Computed values

Within r2SCAN, O2 as a molecular interstitial in a low-density model of amorphous InGaZnO4 at 5.24 g/cm³ (remark: a learned potential made the glass; not checked against measurements, and a related check on crystals missed) is found to have a standard deviation of the transition level ε(0/-2) over void-adjacent sites of 0.19 eV, a standard deviation of the transition level ε(0/-1) over void-adjacent sites of 0.24 eV and a standard deviation of the transition level ε(-1/-2) over void-adjacent sites of 0.31 eV.

an interstitial O2 in amorphous InGaZnO_x (In:Ga:Zn = 3:1:2) was studied in HSE06 (relaxed in HSE06) (remark: a learned potential made the glass; not checked against measurements, and a related check on crystals missed), where its standard deviation of the transition level ε(0/-2) over void-adjacent sites equals 0.35 eV, its standard deviation of the transition level ε(0/-1) over void-adjacent sites equals 0.50 eV and its standard deviation of the transition level ε(-1/-2) over void-adjacent sites equals 0.40 eV.

an interstitial O2 in amorphous InGaZnO_x (In:Ga:Zn = 5:1:3) was studied in HSE06 (remark: a learned potential made the glass; not checked against measurements, and a related check on crystals missed), where its standard deviation of the transition level ε(0/-1) over void-adjacent sites equals 0.33 eV and its standard deviation of the transition level ε(-1/-2) over void-adjacent sites equals 0.30 eV.

Within HSE06 (relaxed in HSE06), an interstitial O2 molecule in amorphous In-Ga-Zn oxide (In:Ga:Zn = 3:1:1) (remark: a learned potential made the glass; not checked against measurements, and a related check on crystals missed) is found to have a standard deviation of the transition level ε(0/-2) over void-adjacent sites of 0.17 eV, a standard deviation of the transition level ε(0/-1) over void-adjacent sites of 0.27 eV and a standard deviation of the transition level ε(-1/-2) over void-adjacent sites of 0.18 eV.

Within DD-PBE0, an interstitial O2 in amorphous InGaZnO_x (In:Ga:Zn = 4:2:3) (remark: a learned potential made the glass; not checked against measurements, and a related check on crystals missed) is found to have a standard deviation of the transition level ε(-1/-2) over void-adjacent sites of 0.31 eV, a standard deviation of the transition level ε(0/-2) over void-adjacent sites of 0.27 eV and a standard deviation of the transition level ε(0/-1) over void-adjacent sites of 0.21 eV.

Within HSE06, an interstitial O2 in amorphous InGaZnO_x (In:Ga:Zn = 1:1:2) (remark: a learned potential made the glass; not checked against measurements, and a related check on crystals missed) is found to have a standard deviation of the transition level ε(0/-2) over void-adjacent sites of 0.25 eV, a standard deviation of the transition level ε(0/-1) over void-adjacent sites of 0.23 eV and a standard deviation of the transition level ε(-1/-2) over void-adjacent sites of 0.39 eV.

Within r2SCAN, a single O2 molecule in an interstitial position in amorphous 1:1 In-Ga oxide (remark: a learned potential made the glass; not checked against measurements, and a related check on crystals missed) is found to have a standard deviation of the transition level ε(0/-2) over void-adjacent sites of 0.22 eV, a standard deviation of the transition level ε(0/-1) over void-adjacent sites of 0.24 eV and a standard deviation of the transition level ε(-1/-2) over void-adjacent sites of 0.36 eV.

a single O2 molecule in an interstitial position in amorphous 1:1 In-Zn oxide was studied in DD-PBE0 (remark: a learned potential made the glass; not checked against measurements, and a related check on crystals missed; the sites that gave a value needn't be typical), where its standard deviation of the transition level ε(0/-1) over void-adjacent sites equals 0.35 eV.

an interstitial O2 molecule in amorphous In-Ga-Zn oxide (In:Ga:Zn = 1:3:2) was studied in HISS (remark: a learned potential made the glass; not checked against measurements, and a related check on crystals missed), where its standard deviation of the transition level ε(0/-2) over void-adjacent sites equals 0.25 eV, its standard deviation of the transition level ε(0/-1) over void-adjacent sites equals 0.38 eV and its standard deviation of the transition level ε(-1/-2) over void-adjacent sites equals 0.38 eV.

Within HISS, an interstitial O2 molecule in amorphous In2O3 (remark: a learned potential made the glass; not checked against measurements, and a related check on crystals missed) is found to have a standard deviation of the transition level ε(0/-2) over void-adjacent sites of 0.31 eV, a standard deviation of the transition level ε(0/-1) over void-adjacent sites of 0.48 eV and a standard deviation of the transition level ε(-1/-2) over void-adjacent sites of 0.34 eV.

an interstitial O2 in amorphous InGaZnO_x (In:Ga:Zn = 2:1:3) was studied in DD-PBE0 (remark: a learned potential made the glass; not checked against measurements, and a related check on crystals missed), where its standard deviation of the transition level ε(0/-2) over void-adjacent sites equals 0.27 eV, its standard deviation of the transition level ε(0/-1) over void-adjacent sites equals 0.33 eV and its standard deviation of the transition level ε(-1/-2) over void-adjacent sites equals 0.38 eV.

Within r2SCAN, an interstitial O2 in amorphous InGaZnO_x (In:Ga:Zn = 5:1:6) (remark: a learned potential made the glass; not checked against measurements, and a related check on crystals missed) is found to have a standard deviation of the transition level ε(0/-2) over void-adjacent sites of 0.14 eV, a standard deviation of the transition level ε(0/-1) over void-adjacent sites of 0.05 eV and a standard deviation of the transition level ε(-1/-2) over void-adjacent sites of 0.27 eV.